First-principles data

At the r2SCAN, from the optical spectrum level, PdCu₃Be₄ [I4/mmm] shows a plasma energy of the free electrons of 8.77 eV.
According to Boltzmann equation in r2SCAN, antipolar orthorhombic ZrO₂ has a share of the lattice thermal conductivity that is tunnelling between modes at 300 K by the Boltzmann equation in r2SCAN of 6.04 %, a ratio of the best direction's lattice thermal conductivity to the worst's at 300 K by the Boltzmann equation in r2SCAN of 1.25, a lattice thermal conductivity in its worst direction at 300 K by the Boltzmann equation in r2SCAN of 9.39 W/(m K), a mean width of the phonons, as a share of their frequency, at 300 K by the Boltzmann equation in r2SCAN of 1.66 %, a mean lattice thermal conductivity at 300 K by the Boltzmann equation in r2SCAN of 10.87 W/(m K) and a mean lattice thermal conductivity in r2SCAN at 300 K in grains of 20 nm of 4.5 W/(m K). As measured, ZrO2 (cubic, Fm-3m) has a thermal conductivity of 2 W/(m K) (ceramic).